oxidative addition reaction Ir(CH2CHCH2)(CO)3 + HI → IrH(CH2CHCH2)I(CO)3 in the gas phase | r2SCAN-D4//ωB97X-D3(BJ) (remark: the same calculation in ωB97M-V missed its lab check on activation energies; part of the path wasn't followed, so the barrier may be higher) | activation enthalpy at 298 K (from separated reactants, singlet path): 27.1 kJ/mol
B(CH2)(CH3)2 + HBr abstraction channel of the gas-phase Br + B(CH3)3 reaction | r2SCAN-D4//ωB97X-D3(BJ) (remark: the same calculation in ωB97M-V missed its lab check on activation energies; the saddle lies below the separated products) | activation enthalpy at 298 K (from separated reactants, doublet path): 0.3 kJ/mol
protonolysis reaction WF6(g) + CH3SH(g) → W(CH3S)F5(g) + HF(g) | CCSD(T)//ωB97X-D3(BJ) (remark: the same calculation in ωB97M-V missed its lab check on activation energies; its basis overbinds saddles with such heavy atoms, so the barrier is probably too low) | activation enthalpy at 298 K (from separated reactants, singlet path): 92.8 kJ/mol
vapor-phase ligand metathesis of RuCl4 with Si2H6 giving RuHCl3 and SiH3SiH2Cl | PW6B95-D3(BJ)//ωB97X-D3(BJ) (ωB97X-V for some structures) (remark: not checked against measurements; a ground state's spin is unsure; a lower saddle may exist) | activation enthalpy at 298 K (from separated reactants, singlet path): 50.0 kJ/mol
gas-phase ligand exchange Sn(N(CH3)2)4 + Zn(C2H5)2 → Sn(N(CH3)2)3(C2H5) + Zn(N(CH3)2)(C2H5) | PW6B95-D3(BJ)//ωB97X-D3(BJ) (remark: not checked against measurements) | activation enthalpy at 298 K (from separated reactants, singlet path): -20.8 kJ/mol
gas-phase oxygen transfer IrCp + N2O → IrOCp + N2 | PW6B95-D3(BJ)//ωB97X-D3(BJ) (remark: the same calculation in ωB97M-V missed its lab check on activation energies; strong spin-orbit coupling is left out) | activation enthalpy at 298 K (from separated reactants, triplet path): -119.9 kJ/mol
gas-phase ligand exchange Co(tmeda)Cl2 + SiH2I2 → Co(tmeda)ClI + SiH2ClI, tmeda: tetramethylethylenediamine | PW6B95-D3(BJ)//ωB97X-D3(BJ) (remark: not checked against measurements) | activation enthalpy at 298 K (from separated reactants, quartet path): 31.7 kJ/mol
vapor-phase ligand metathesis of Ti(CH3)Cl3 with SiH2I2 giving TiCl3I and SiH2ICH3 | r2SCAN-D4//ωB97X-D3(BJ) (remark: not checked against measurements) | activation enthalpy at 298 K (from separated reactants, singlet path): 97.6 kJ/mol
gas-phase ligand exchange PtH(CH3)(cod) + BH3 ⟶ PtH2(cod) + BH2CH3, cod: 1,5-cyclooctadiene | PW6B95-D3(BJ)//ωB97X-D3(BJ) (remark: not checked against measurements) | activation enthalpy at 298 K (from separated reactants, singlet path): -24.1 kJ/mol
protonolysis reaction Zn(C2H5)(OH)(g) + H2O(g) → Zn(OH)2(g) + C2H6(g) | PBE0-D3(BJ)//ωB97X-D3(BJ) (remark: the same calculation in ωB97M-V missed its lab check on activation energies) | activation enthalpy at 298 K (from separated reactants, singlet path): 77.1 kJ/mol
Al(CH3CH(CH3)O)(CH3O)(CH3)(g) + CH3OH(g) → Al(CH3CH(CH3)O)(CH3O)2(g) + CH4(g) | r2SCAN-D4//ωB97X-D3(BJ) (remark: the same calculation in ωB97M-V missed its lab check on activation energies) | activation enthalpy at 298 K (from separated reactants, singlet path): -31.2 kJ/mol
the gas-phase abstraction Rh(EtCp)(chd) + OH → Rh(cyclo[C(CHCH3)CHCHCHCH])(chd) + H2O, chd: 1,3-cyclohexadiene | ωB97M-V//ωB97X-D3(BJ) (remark: this method missed its lab check on activation energies; a lower saddle may exist) | activation enthalpy at 298 K (from separated reactants, doublet path): -6.3 kJ/mol
gas-phase Ir(hfac)(CO)2 + HI oxidative addition yielding IrH(hfac)I(CO)2, hfac: hexafluoroacetylacetonate | r2SCAN-D4//ωB97X-D3(BJ) (remark: the same calculation in ωB97M-V missed its lab check on activation energies) | activation enthalpy at 298 K (from separated reactants, singlet path): 9.3 kJ/mol
gas-phase silylation reaction Co(CH2CHCH2)(CO)3 + Si2Cl6 → Co(SiCl3)(CO)3 + SiCl3CH2CHCH2 | r2SCAN-D4//ωB97X-D3(BJ) (remark: not checked against measurements; part of the path wasn't followed, so the barrier may be higher) | activation enthalpy at 298 K (from separated reactants, singlet path): 202.6 kJ/mol
protonolysis reaction Al(CH3)2I(g) + HI(g) → Al(CH3)I2(g) + CH4(g) | CCSD(T)//ωB97X-D3(BJ) (remark: the same calculation in ωB97M-V missed its lab check on activation energies; its basis overbinds saddles with such heavy atoms, so the barrier is probably too low) | activation enthalpy at 298 K (from separated reactants, singlet path): 14.8 kJ/mol
ligand exchange between Ir(CH2CHCH2)(CO)3 and SiH3N(CH3)2 to give Ir(N(CH3)2)(CO)3 and SiH3CH2CHCH2 in the gas phase | ωB97M-V//ωB97X-D3(BJ) (remark: not checked against measurements; a far lower saddle may exist) | activation enthalpy at 298 K (from separated reactants, singlet path): 119.2 kJ/mol
protonolysis reaction SiBr4(g) + HN(CH3)2(g) → SiBr3N(CH3)2(g) + HBr(g) | ωB97M-V//ωB97X-D3(BJ) (remark: this method missed its lab check on activation energies) | activation enthalpy at 298 K (from separated reactants, singlet path): 12.0 kJ/mol
protonolysis reaction HfF4(g) + HBr(g) → HfBrF3(g) + HF(g) | PW6B95-D3(BJ)//ωB97X-D3(BJ) (remark: the same calculation in ωB97M-V missed its lab check on activation energies; the saddle lies below the separated products) | activation enthalpy at 298 K (from separated reactants, singlet path): 14.8 kJ/mol
the gas-phase ligand exchange WH(O)F3 + SiH4 → WH2(O)F2 + SiH3F | r2SCAN-D4//ωB97X-D3(BJ) (ωB97X-V for some structures) (remark: not checked against measurements; part of the path wasn't followed, so the barrier may be higher) | activation enthalpy at 298 K (from separated reactants, singlet path): 70.6 kJ/mol
the gas-phase protolysis RhCl3 + CH3SH → Rh(CH3S)Cl2 + HCl | PBE0-D3(BJ)//ωB97X-D3(BJ) (remark: the same calculation in ωB97M-V missed its lab check on activation energies; a ground state's spin is unsure) | activation enthalpy at 298 K (from separated reactants, triplet path): -84.4 kJ/mol
protonolysis reaction TiF4(g) + PH3(g) → Ti(PH2)F3(g) + HF(g) | PBE0-D3(BJ)//ωB97X-D3(BJ) (remark: the same calculation in ωB97M-V missed its lab check on activation energies) | activation enthalpy at 298 K (from separated reactants, singlet path): 146.5 kJ/mol
gas-phase protolysis SiH(N(CH3)2)(OCH3)2 + CH3OH → Si(N(CH3)2)(OCH3)3 + H2 | PW6B95-D3(BJ)//ωB97X-D3(BJ) (remark: the same calculation in ωB97M-V missed its lab check on activation energies) | activation enthalpy at 298 K (from separated reactants, singlet path): 103.3 kJ/mol
the gas-phase protolysis GeH2Cl2 + H2 → GeH3Cl + HCl | PBE0-D3(BJ)//ωB97X-D3(BJ) (remark: the same calculation in ωB97M-V missed its lab check on activation energies) | activation enthalpy at 298 K (from separated reactants, singlet path): 188.3 kJ/mol
the gas-phase insertion Pt(MeCp)(CH3)3 + SiF2 → Pt(SiF2CH3)(MeCp)(CH3)2 | PBE0-D3(BJ)//ωB97X-D3(BJ) (remark: the same calculation in ωB97M-V missed its lab check on activation energies; a far lower saddle may exist) | activation enthalpy at 298 K (from separated reactants, singlet path): 88.3 kJ/mol
the gas-phase protolysis SiHI(CH3)2 + HI → SiHI2CH3 + CH4 | ωB97M-V//ωB97X-D3(BJ) (remark: this method missed its lab check on activation energies) | activation enthalpy at 298 K (from separated reactants, singlet path): 155.5 kJ/mol
the gas-phase oxidative addition Rh(EtCp)(CO) + HF → RhH(EtCp)F(CO) | ωB97M-V//ωB97X-D3(BJ) (remark: this method missed its lab check on activation energies) | activation enthalpy at 298 K (from separated reactants, singlet path): 10.0 kJ/mol
Rh(C2H4)2(acac) + CH3CH2I → Rh(C2H4)2(C2H5)(acac)I (gas phase, oxidative addition), acac: acetylacetonate | PBE0-D3(BJ)//ωB97X-D3(BJ) (remark: the same calculation in ωB97M-V missed its lab check on activation energies; backside and radical paths weren't searched) | activation enthalpy at 298 K (from separated reactants, singlet path): 135.7 kJ/mol
protonolysis reaction Rh(CH3O)F5(g) + CH3OH(g) → Rh(CH3O)2F4(g) + HF(g) | r2SCAN-D4//ωB97X-D3(BJ) (remark: the same calculation in ωB97M-V missed its lab check on activation energies; spin-contaminated; a ground state's spin is unsure) | activation enthalpy at 298 K (from separated reactants, doublet path): 59.8 kJ/mol
gas-phase ligand exchange Ta((CH3)3CN)(N(CH3)2)3 + SiH(CH3)3 → TaH((CH3)3CN)(N(CH3)2)2 + Si(CH3)3(N(CH3)2) | PBE0-D3(BJ)//ωB97X-D3(BJ) (remark: not checked against measurements) | activation enthalpy at 298 K (from separated reactants, singlet path): 41.4 kJ/mol
protonolysis reaction Sn(CH3)4(g) + HCOOH(g) → Sn(HCOO)(CH3)3(g) + CH4(g) | r2SCAN-D4//ωB97X-D3(BJ) (remark: the same calculation in ωB97M-V missed its lab check on activation energies) | activation enthalpy at 298 K (from separated reactants, singlet path): 76.3 kJ/mol
protonolysis reaction Nb(NH2)2Cl3(g) + NH3(g) → Nb(NH2)3Cl2(g) + HCl(g) | CCSD(T)//ωB97X-D3(BJ) (remark: the same calculation in ωB97M-V missed its lab check on activation energies; the saddle lies below the separated products; its basis overbinds saddles with such heavy atoms, so the barrier is probably too low) | activation enthalpy at 298 K (from separated reactants, singlet path): 31.5 kJ/mol
the gas-phase oxidative addition RuCl2(CO)2 + H2O → RuH(OH)Cl2(CO)2 | PW6B95-D3(BJ)//ωB97X-D3(BJ) (remark: the same calculation in ωB97M-V missed its lab check on activation energies) | activation enthalpy at 298 K (from separated reactants, singlet path): 130.7 kJ/mol